DFT results

crystal	space group	system	method	remark	result	measured
rhombohedral Al2CTe	R3m	-	GGA-PBE	doubtful: the gap is so narrow that the bands may be inverted	hole effective mass mh* harmonically averaged over directions 0.276 mₑ	-
trigonal ordered Ga0.5Al0.5P0.5Sb0.5	P3m1	-	DFT-LDA	-	volume 23.7 Å³ per atom	-
orthorhombic ordered Mg0.2Zn0.8Se0.2Te0.8	Imm2	-1.2% [001] uniaxial strain	PET-MAD-S 1.6+D3(BJ) (machine-learned potential)	-	volume 27.6 Å³ per atom	-
tetragonal Mn2NiZn	P4/mmm	-	r2SCAN+rVV10	-	density of states within about 0.2 eV of the Fermi energy 0.486 states/eV per atom; average vF 5.241 10⁵ m/s; spin polarization near EF -36.65 %; maximum site-projected spin moment 3.818 μ_B	-
Ca2LaSiP	P4mm	-	SevenNet-0 (machine-learned potential)	-	bulk modulus B 35 GPa	-
orthorhombic In3AsSb2	Imm2	+1.5% [100] uniaxial strain	GGA-PBEsol	without LO-TO splitting	highest phonon wavenumber at q = 0 (without LO–TO splitting) 205 cm-1	-
tetragonal ordered NaTa0.5Nb0.5O3	P4/mmm	-	GGA-PBEsol	-	length of lattice vector a 3.946 Å; c-axis length 7.892 Å; volumetric mass density 5.620 g/cc; average nearest-neighbor distance ⟨dNN⟩ 2.132 Å; shortest Ta–neighbor distance in the first coordination shell 1.973 Å; maximum distance from Ta to its first-shell neighbors 1.977 Å	-
cubic antiperovskite Mn3ZnC	-	-	GGA-PBE	-	length of lattice vector a 3.869 Å; volumetric mass density 6.944 g/cc; average nearest-neighbor distance ⟨dNN⟩ 2.095 Å	a = 3.925 Å (cubic antiperovskite)